First-principles data

At the r²SCAN ΔSCF on r²SCAN+rVV10 geometries level, an N atom (in C2H6N; bonded to 2 C, and to Si of the surface; N-C 1.46 Å, N-surface Si 1.71 Å) of reacted Sn(NMe2)4 (split into C4H12Cl2N2Sn (with Cl2 from the slab, with no bond to the surface) and 2 × C2H6N (on Si)) on Si(100)-(2×1) with two Cl atoms per dimer, one at each end (coverage 0.85 per nm²) (remark: its lab check passed, but had no case like this; other products may be lower) shows a N 1s core-electron binding energy (CEBE) from the adsorbate-free substrate's vacuum level on a scale anchored to one measured line of 403.34 eV.
According to transition-state theory on rev-vdW-DF2//r²SCAN+rVV10, the reaction O-H* + Hf(OiPr)4 → O-Hf(OiPr)3* + iPrOH (Hf(OiPr)4 = tetraisopropoxohafnium) on amorphous Al<sub>2</sub>O<sub>3</sub> surface bearing 7.2 OH groups per nm² (2.22 nm² cell, gas at 10 Pa) (remark: not checked against measurements; an upper limit; one patch of a glass that a learned potential made; the slab has a lower form) has an E<sub>a</sub>,des of the gaseous product at 250 °C (Arrhenius) of 0.55 eV and a log10 k in s⁻¹ for the product desorption step at 250 °C of 12.7.
According to HSE06 hybrid DFT, N at the O position (N<sub>O</sub>) in ZnO (zinc(II) oxide) (net spin 2 μB at charge +1 and 1 μB at charge 0) (remark: one charge is never the lowest (negative U)) has an ε(1+/0) − E<sub>v</sub> of 0.36 eV and an E<sub>c</sub> − ε(1+/0) of 2.19 eV.
At the rev-vdW-DF2 level, Mo(110) with adsorbed CH<sub>2</sub>CH(O)CHCH shows a shortest C–Mo bond length between adsorbate and surface of 2.21 angstrom, a shortest O–Mo bond length between adsorbate and surface of 2.09 angstrom, a longest C-C bond length in the adsorbate of 1.58 angstrom and a C–O bond distance in the adsorbate of 1.44 angstrom.
According to r²SCAN+rVV10//rev-vdW-DF2, H abstraction from SiHN(C(CH<sub>3</sub>)(NCH(CH<sub>3</sub>)<sub>2</sub>))(CH(CH<sub>3</sub>)<sub>2</sub>)* by the Ni-terminated δ-Ni<sub>2</sub>Si(100) surface (axes b < a < c) to form SiN(C(CH<sub>3</sub>)(NCH(CH<sub>3</sub>)<sub>2</sub>))(CH(CH<sub>3</sub>)<sub>2</sub>)* + H* (remark: the same calculation in rev-vdW-DF2 missed its lab check; the surface itself rearranges) has a transition-state energy relative to the adsorbed reactant of 0.30 eV.
According to HSE06 hybrid DFT, tetragonal (P42/nmc) Hf0.5Zr0.5O2 with Si on 6.25% of the cation sites (stress-free, one quasi-random Hf15Zr15Si2O64 cell) (remark: the same calculation in r2SCAN+rVV10 missed its lab check; the tetragonal cell is distorted, and is tetragonal only on average; the cell is held, and may deform if free; functionals disagree widely) has a mean strain-clamped static permittivity, electronic plus ionic of 60.8, a lowest principal static κ at fixed strain of 20.1, a second-largest principal static permittivity at constant strain of 43.0 and a highest principal static relative permittivity at constant strain of 119.5.
According to r2SCAN meta-GGA, interstitial H in a stack of amorphous HfO2 between W(110) electrodes with 6.2 more O per nm² (7.9 Å from the electrode's outer plane at interface 1, in the amorphous HfO2, 8.8×10¹³ per cm²) (remark: one site in one model) has a charge state at the electrode Fermi level of -1 e, a number of electrons transferred from the defect to the electrode (Bader) of -0.38, a Bader charge of the H atom of -0.54 e and a shortest bond length of the H atom, to Hf of 1.95 angstrom.
At the r²SCAN+rVV10 level, a free-standing (011) film of 8 cation layers cut from polar orthorhombic (Pca21) HfO2 (polar axis c, 1×2 cell, with 1 × (OH⁻ added on the positive face and H⁺ added on the negative face) per 74 Å² cell) (remark: not checked against measurements) shows a cation interlayer distance d_7,8, counted from the positive polar face of 1.547 angstrom.
At the r2SCAN meta-GGA level, the all-(111) fcc Ir/rock-salt TiN/fcc Ir junction with 3 atomic planes of N-terminated TiN (listed from the bottom up, matched at 16:13:16 surface cells, strained by up to 0.5%, each crystal's close-packed rows turned from the last one's by 14° then 14°, the two leads aligned) (remark: an idealized interface) shows an interface spacing between the bottom Ir and TiN of 1.75 angstrom, a shortest Ir-N distance across the bottom TiN/Ir interface of 1.98 angstrom and a shortest Ir-Ti distance across the bottom TiN/Ir interface of 2.77 angstrom.
According to r²SCAN+rVV10, HfCl<sub>4</sub> on an a-Si<sub>3</sub>N<sub>4</sub> slab with 4.3 NH<sub>2</sub> and 4.3 NH per nm² (coverage 0.86 per nm², intact) (remark: not checked against measurements; one small patch, and a learned potential made the glass; the surface is metastable, as it has a lower form) has an electronic adsorption energy ΔE<sub>ads</sub>, exothermic negative of -2.07 eV.
According to r²SCAN with HSE06 band edges + a polaron self-interaction correction, a B interstitial (B<sub>i</sub>) in B-tantalum(V) oxide (remark: a lower state may be missing; such peaks were too low in GaN) has a PL peak position for radiative hole capture by the +2 charge state of 3.14 eV.
According to r²SCAN+rVV10//rev-vdW-DF2, the reaction Ir(CH2CHCHCH2)(Cp)* → Ir(CH2CHCHCH2)* + (Cp)* on Ir(111) (remark: this method puts whole depositions too far uphill) has a ΔE<sub>r</sub> (each adsorbed species calculated separately) of -3.22 eV.
At the DD-PBE0 level, interstitial H in amorphous InGaZnO4 (cooled at 270 K/ps) (168-atom sample no. 3, Fermi level at the conduction band minimum, against ½H2) (remark: a learned potential made the glass; not checked against measurements) shows a defect formation energy at the lowest-energy site, q = +1 of -1.00 eV and a defect formation energy at the lowest-energy site (q = -1, only the hydride counted for q = -1) of 0.24 eV.
According to r²SCAN ΔSCF, N at the O position (N<sub>O</sub>) in HfZrO<sub>4</sub> (hafnium zirconate) in Pc (polar orthorhombic phase, Hf and Zr in alternate (001) planes, charge +1, on the O site with 2 Hf at 2.04 to 2.13 Å and 1 Zr at 2.17 Å, atom: O with 1 N at 1.54 Å, 1 Hf at 2.03 Å and 1 Zr at 2.15 Å, 1.5 Å from the defect) (remark: such values missed their lab check) has an O 1s BE shift referenced to the same crystallographic site in the pristine host of 1.90 eV, a ΔE<sub>B</sub>(O 1s) relative to the perfect-crystal O site average of 1.68 eV, an initial-state O 1s binding-energy shift with respect to the corresponding site in the pristine crystal of 1.98 eV and a final-state relaxation contribution to the O 1s BE shift from the perfect-lattice value at the same site of -0.08 eV.
According to harmonic transition-state theory on rev-vdW-DF2, the reaction COH* → OH* + C* on Ru/Si-terminated CsCl-type RuSi(110) (remark: this method missed its lab check on barriers; the surface itself rearranges; a lower minimum than the products' lies just after the saddle) has a base-10 logarithm of the per-site reverse rate constant in s⁻¹ at 300 °C and unit coverages of 0.9.
At the ωB97M-V//ωB97X-D3(BJ) level, the gas-phase oxidative addition Mo(CO)5 + SiH4 → MoH(SiH3)(CO)5 (remark: this method missed its lab check on activation energies; a far lower saddle may exist) shows an enthalpy of the singlet transition state for step 2 of 2 relative to the separated reactants at 298 K of 14.0 kJ/mol.
At the detailed balance with unit sticking on r²SCAN+rVV10//rev-vdW-DF2 level, Ta(N(CH3)2)5 adsorbed on N-terminated ε-TaN(10-11) (remark: the same calculation in rev-vdW-DF2 missed its lab check on binding energies; some starts fell apart, so it may be short-lived) shows a log10 k<sub>des</sub>(200 °C) in s⁻¹ of -10.0, a log10 k<sub>des</sub>(300 °C) in s⁻¹ of -4.2 and a log10 k<sub>des</sub>(400 °C) in s⁻¹ of -0.2.
According to r2SCAN meta-GGA, polar orthorhombic Hf<sub>0.5</sub>Zr<sub>0.5</sub>O<sub>2</sub> (space group 29) with cation-site Pb at 3.12% and compensating O vacancies on 1.56% of the O sublattice (stress-free, one quasi-random Zr16Hf15PbO63 cell) has a mean strain-clamped static permittivity, electronic plus ionic of 24.2, a clamped static relative permittivity along a (long axis) of 21.3, a static dielectric constant along b at fixed strain of 25.6 and a static dielectric constant along the polar c axis at fixed strain of 25.9.
At the HSE06 (partly with r²SCAN force constants) + T-matrix and Boltzmann transport level, Li at the C position (Li<sub>C</sub>) in 3C-carborundum (charge +3, Li relaxed off the site, like an interstitial beside a vacancy, no free-carrier scattering, 1e20 defects/cm³) (remark: the same calculation in r2SCAN missed its lab check on dopants that give free carriers; the defect's scattering is probably a little low; from a small supercell, whose images affect the defect strongly) shows a mean defect-induced phonon scattering rate at 2 THz of 0.48 ns⁻¹, a mean defect-induced phonon scattering rate at 3 THz of 3.6 ns⁻¹, a mean defect-induced phonon scattering rate at 4 THz of 25 ns⁻¹, a mean defect-induced phonon scattering rate at 6 THz of 280 ns⁻¹, a mean defect-induced phonon scattering rate at 8 THz of 130 ns⁻¹ and a mean defect-induced phonon scattering rate at 12 THz of 120 ns⁻¹.
According to r²SCAN+rVV10, a C atom (in C8H10O2Ru; bonded to 3 H and C; one of 2 alike) of the adsorbed product of the step Ru(dmbd)(CO)3 → Ru(dmbd)(CO)2* + CO* (dmbd = 2,3-dimethylbutadiene) on adsorbate-free Ru (0001) facet (coverage 0.99 per nm²) (remark: the product may have lower forms) has a bond length d(C-H) of 1.09 angstrom, a C–C bond length of 1.50 angstrom and a z − z(top heavy atom of the adsorbate-free surface) of 4.8 angstrom.
According to rev-vdW-DF2, the reaction NH3* + I* → NH2* + HI* on Si-terminated ZrSi2(021) (axes c < a < b) has a transition-state N–H bond length for the bond being broken of 1.68 angstrom, a d<sub>TS</sub>(H-I), forming bond of 1.74 angstrom, a rigid-slab imaginary frequency at the first-order saddle point, given as a positive number of 407 cm^-1, a net atomic Bader charges summed over the adsorbate in the transition state of -0.70 e and a ZPE difference between transition state and initial state of -0.19 eV.
According to scalar-relativistic ωB97M-V, the Cl–Ba pair (neutral atoms, isolated) (lowest electronic state found, relative to the separate atoms) (remark: not checked against measurements) has an interaction energy ΔE<sub>int</sub> at 2 Å of 0.128 eV and an interaction energy ΔE<sub>int</sub> at 2.2 Å of -2.782 eV.
According to transition-state theory on optB88-vdW//r²SCAN+rVV10, (cyclopentadienyl)tris(dimethylamido)hafnium adsorbed on a full inhibitor layer of hexafluoroacetylacetone (enol) (bound by Hhfac → C5HO2F6* + ½ H2; 2.7 per nm²) on bare Cu(111) (1.48 nm² cell, gas at 10 Pa) (remark: not checked against measurements; with estimated vibrations) has a log10(equilibrium coverage) of the molecularly adsorbed species at 250 °C, as a fraction of sites and with reactions neglected of -7.9.
According to r²SCAN + Boltzmann transport with a constant relaxation time, ScGe in Cmcm (r2SCAN structure, axes c < a < b) (remark: this method missed its lab check on Hall coefficients for a constant mean free path; so anisotropic that a polycrystal's value can lie far from the mean) has an ordinary low-field Hall coefficient R<sub>H</sub> for B ∥ a at 295 K (negative for electrons) of -0.628 ×10⁻¹⁰ m³/C, a normal Hall coefficient at 295 K (low field along b, negative for n-type conduction) of 4.88 ×10⁻¹⁰ m³/C, a normal Hall coefficient at 295 K in a weak magnetic field parallel to c (negative for n-type conduction) of 9.80 ×10⁻¹⁰ m³/C and an orientation-averaged normal Hall coefficient at 295 K (low field, negative for n-type conduction) of 4.69 ×10⁻¹⁰ m³/C.